Computed values

| Crystal | System | Method | Remark | Mean reaction energy per adsorbate for forming the adlayer from CH4(g) and H2(g), at 3.7 nm⁻² [eV] |
|---|---|---|---|---|
| adlayer of Cp on Si-terminated C49-TiSi2(021) (axes a < c < b) | cell cross-section 1.36 nm^2 | optB88-vdW//rev-vdW-DF2 | not checked against measurements; the surface itself rearranges | 5.48 |